scandium titanium nitride (ScTiN<sub>2</sub>) (space group P4/mmm)
functional: DFT (r2SCAN)
formation enthalpy: -2.0 eV/atom

HfSiAs (space group P4/nmm)
functional: DFT (r2SCAN)
net spin moment: 0.0 μB/atom

yttrium boride (YB<sub>12</sub>) (space group Fm-3m), (110) facet
functional: r²SCAN+rVV10
E<sub>surf</sub>: 2.9 J m⁻²

rubidium mercury selenide (Rb<sub>2</sub>HgSe<sub>2</sub>) (space group Pbam), (110) facet
functional: r²SCAN+rVV10
E<sub>surf</sub>: 0.3 J m⁻²

tantalum aluminum carbide (Ta<sub>4</sub>AlC<sub>3</sub>) (space group P6<sub>3</sub>/mmc), compare: mixture
functional: RPBE against the same mixture relaxed again
E<sub>RPBE</sub>(compound) − E<sub>RPBE</sub>(competing-phase mixture): 1 meV per atom

intermetallic HfVIr (001) surface (space group Imma)
functional: DFT (r2SCAN)
E<sub>surf</sub>: 2.7 J m⁻²

As1 Ga1 Se1 (space group Pnma), start: r²SCAN
functional: GW (G0W0@r²SCAN)
calculated E<sub>g</sub>: 1.9 eV

Bi8 Cd1 Ge7 Se20 (space group P3m1)
functional: r²SCAN+rVV10
V/N: 26 Å^3/atom